{"formula": "Ta2Nb", "sg": "I4/mmm", "xc": "r²SCAN", "spectral width of the transparent region above the lowest plasmon frequency [eV]": 0.00, "width of the photon-energy range with indefinite permittivity [eV]": 0.00, "chroma C*": 7, "L*": 71, "CIELAB a*": 5, "yellowness (b*)": -4}
{"formula": "YB6 (yttrium hexaboride)", "sg": "Pm-3m", "xc": "r²SCAN", "spectral width of the transparent region above the lowest plasmon frequency [eV]": 0.21, "width of the photon-energy range with indefinite permittivity [eV]": 0.00, "L*": 44, "CIELAB a*": -3, "lowest principal plasma energy [eV]": 5.88, "plasmonic quality factor −ε_1/ε_2 at 555 nm": 0.00}
{"formula": "intermetallic CsKAu", "sg": "C2/m", "xc": "r²SCAN", "spectral width of the transparent region above the lowest plasmon frequency [eV]": 0.00, "width of the photon-energy range with indefinite permittivity [eV]": 0.00, "chroma C*": 5, "L*": 41, "CIELAB a*": 4, "yellowness (b*)": -3}
{"formula": "half-Heusler PdMgSb", "xc": "r²SCAN", "spectral width of the transparent region above the lowest plasmon frequency [eV]": 0.32, "width of the photon-energy range with indefinite permittivity [eV]": 0.00, "chroma C*": 59, "L*": 51, "CIELAB a*": 58, "yellowness (b*)": -10}
{"formula": "lithium yttrium iodide LiYI3", "sg": "P6_322", "xc": "r²SCAN+rVV10", "spectral width of the transparent region above the lowest plasmon frequency [eV]": 2.77, "width of the photon-energy range with indefinite permittivity [eV]": 1.12, "chroma C*": 3, "L*": 39, "CIELAB a*": -1, "yellowness (b*)": -3}
{"formula": "indium tantalum molybdenum sulfide In2TaMoS4", "sg": "P-6m2", "xc": "r²SCAN", "spectral width of the transparent region above the lowest plasmon frequency [eV]": 0.00, "width of the photon-energy range with indefinite permittivity [eV]": 0.30, "chroma C*": 14, "L*": 64, "CIELAB a*": -2, "yellowness (b*)": -14}
{"formula": "YHCl", "sg": "P4/nmm", "xc": "r²SCAN+rVV10", "spectral width of the transparent region above the lowest plasmon frequency [eV]": 0.00, "width of the photon-energy range with indefinite permittivity [eV]": 0.36, "chroma C*": 33, "L*": 68, "CIELAB a*": -7, "yellowness (b*)": 32}
{"formula": "GeNb3S6", "sg": "P6_3/mcm", "xc": "r²SCAN+rVV10", "spectral width of the transparent region above the lowest plasmon frequency [eV]": 0.00, "width of the photon-energy range with indefinite permittivity [eV]": 0.00, "chroma C*": 2, "L*": 70, "CIELAB a*": -1, "yellowness (b*)": 1}
{"formula": "BaMgTa2O6", "sg": "Fm-3m", "xc": "r²SCAN", "spectral width of the transparent region above the lowest plasmon frequency [eV]": 2.66, "width of the photon-energy range with indefinite permittivity [eV]": 0.00, "chroma C*": 105.0, "L*": 86, "CIELAB a*": -2, "yellowness (b*)": 105.0}
{"formula": "Ca2BrF2", "sg": "P4mm", "xc": "r²SCAN", "spectral width of the transparent region above the lowest plasmon frequency [eV]": 4.38, "width of the photon-energy range with indefinite permittivity [eV]": 0.93, "chroma C*": 6, "L*": 29, "CIELAB a*": -1, "yellowness (b*)": -5}
{"formula": "1H-CaAlSi", "sg": "P-6m2", "xc": "r²SCAN+rVV10", "spectral width of the transparent region above the lowest plasmon frequency [eV]": 0.00, "width of the photon-energy range with indefinite permittivity [eV]": 0.15, "chroma C*": 8, "L*": 70, "CIELAB a*": -8, "yellowness (b*)": 0.00}
{"formula": "intermetallic Rh3Zn", "sg": "I4/mmm", "xc": "r²SCAN", "spectral width of the transparent region above the lowest plasmon frequency [eV]": 0.00, "width of the photon-energy range with indefinite permittivity [eV]": 0.00, "L*": 88, "lowest principal plasma energy [eV]": 3.19}
{"formula": "potassium platinum boride KPtB", "sg": "P-6m2", "xc": "r²SCAN", "spectral width of the transparent region above the lowest plasmon frequency [eV]": 0.00, "width of the photon-energy range with indefinite permittivity [eV]": 1.26, "chroma C*": 21, "L*": 64, "CIELAB a*": 0.00, "yellowness (b*)": -21}
{"formula": "barium thorium boride Ba3ThB24", "sg": "Im-3m", "xc": "r²SCAN", "spectral width of the transparent region above the lowest plasmon frequency [eV]": 0.00, "width of the photon-energy range with indefinite permittivity [eV]": 0.00, "chroma C*": 3, "L*": 58, "CIELAB a*": -3, "yellowness (b*)": -1}
{"formula": "YSeS", "sg": "P4/nmm", "xc": "r²SCAN+rVV10", "spectral width of the transparent region above the lowest plasmon frequency [eV]": 0.00, "width of the photon-energy range with indefinite permittivity [eV]": 2.03, "chroma C*": 47, "L*": 76, "CIELAB a*": 4, "yellowness (b*)": 47}
{"formula": "CaPb2AuO6", "sg": "Cmmm", "xc": "r²SCAN", "spectral width of the transparent region above the lowest plasmon frequency [eV]": 0.94, "width of the photon-energy range with indefinite permittivity [eV]": 0.64, "chroma C*": 7, "L*": 50, "CIELAB a*": 1, "yellowness (b*)": -7}
{"formula": "Rb2H", "sg": "R-3m", "xc": "r²SCAN+rVV10", "spectral width of the transparent region above the lowest plasmon frequency [eV]": 1.25, "width of the photon-energy range with indefinite permittivity [eV]": 0.95, "chroma C*": 31, "L*": 57, "CIELAB a*": 4, "yellowness (b*)": 31}
{"formula": "TlPbTe2Cl2", "sg": "P4mm", "xc": "r²SCAN+rVV10", "spectral width of the transparent region above the lowest plasmon frequency [eV]": 0.00, "width of the photon-energy range with indefinite permittivity [eV]": 1.98, "chroma C*": 26, "L*": 72, "CIELAB a*": 16, "yellowness (b*)": 21}
{"formula": "SrSb2SeF", "sg": "I4/mmm", "xc": "r²SCAN", "spectral width of the transparent region above the lowest plasmon frequency [eV]": 0.00, "width of the photon-energy range with indefinite permittivity [eV]": 1.45, "chroma C*": 12, "L*": 83, "CIELAB a*": -1, "yellowness (b*)": 12}
{"formula": "barium tantalum sulfide BaTaS3", "sg": "P6_3/mmc", "xc": "r²SCAN", "spectral width of the transparent region above the lowest plasmon frequency [eV]": 0.83, "width of the photon-energy range with indefinite permittivity [eV]": 0.45, "chroma C*": 6, "L*": 61, "CIELAB a*": -5, "yellowness (b*)": -2}
{"formula": "rubidium rhodium hydride RbRh2H7", "sg": "Cmmm", "xc": "r²SCAN+rVV10", "spectral width of the transparent region above the lowest plasmon frequency [eV]": 0.07, "width of the photon-energy range with indefinite permittivity [eV]": 1.21, "chroma C*": 34, "L*": 74, "CIELAB a*": -11, "yellowness (b*)": 32}
{"formula": "ZnBN", "sg": "R-3m", "xc": "r²SCAN+rVV10", "spectral width of the transparent region above the lowest plasmon frequency [eV]": 0.00, "width of the photon-energy range with indefinite permittivity [eV]": 0.43, "chroma C*": 21, "L*": 75, "CIELAB a*": 2, "yellowness (b*)": -21}
{"formula": "YHF", "sg": "R-3m", "xc": "r²SCAN+rVV10", "spectral width of the transparent region above the lowest plasmon frequency [eV]": 2.70, "width of the photon-energy range with indefinite permittivity [eV]": 0.00, "chroma C*": 8, "L*": 72, "CIELAB a*": -8, "yellowness (b*)": -1}
{"formula": "YZr3S6", "sg": "C2/m", "xc": "r²SCAN", "spectral width of the transparent region above the lowest plasmon frequency [eV]": 0.49, "width of the photon-energy range with indefinite permittivity [eV]": 0.72, "chroma C*": 19, "L*": 51, "CIELAB a*": -4, "yellowness (b*)": -19}
{"formula": "Li2SrBi2", "sg": "P4/nmm", "xc": "r²SCAN+rVV10", "spectral width of the transparent region above the lowest plasmon frequency [eV]": 0.15, "width of the photon-energy range with indefinite permittivity [eV]": 1.56, "chroma C*": 27, "L*": 57, "CIELAB a*": 24, "yellowness (b*)": -13}
{"formula": "lithium hydride Li5H3", "sg": "P-3m1", "xc": "r²SCAN", "spectral width of the transparent region above the lowest plasmon frequency [eV]": 2.28, "width of the photon-energy range with indefinite permittivity [eV]": 1.13, "chroma C*": 35, "L*": 81, "CIELAB a*": 6, "yellowness (b*)": 34}
{"formula": "lithium scandium oxide LiSc2O3", "sg": "Immm", "xc": "r²SCAN", "spectral width of the transparent region above the lowest plasmon frequency [eV]": 3.27, "width of the photon-energy range with indefinite permittivity [eV]": 0.25, "chroma C*": 52, "L*": 68, "CIELAB a*": 7, "yellowness (b*)": 51}
{"formula": "CsScF3", "sg": "P63/mmc", "xc": "r²SCAN+rVV10", "spectral width of the transparent region above the lowest plasmon frequency [eV]": 5.95, "width of the photon-energy range with indefinite permittivity [eV]": 2.28, "chroma C*": 10, "L*": 62, "CIELAB a*": -2, "yellowness (b*)": 10}
{"formula": "thallium barium oxide TlBaO3", "sg": "Imma", "xc": "r²SCAN", "spectral width of the transparent region above the lowest plasmon frequency [eV]": 0.00, "width of the photon-energy range with indefinite permittivity [eV]": 0.00, "chroma C*": 50, "L*": 69, "CIELAB a*": 0.00, "yellowness (b*)": 50}
{"formula": "mercury iodide HgI4", "sg": "C2/c", "xc": "r²SCAN+rVV10", "spectral width of the transparent region above the lowest plasmon frequency [eV]": 1.47, "width of the photon-energy range with indefinite permittivity [eV]": 2.01, "chroma C*": 13, "L*": 61, "CIELAB a*": 8, "yellowness (b*)": 11}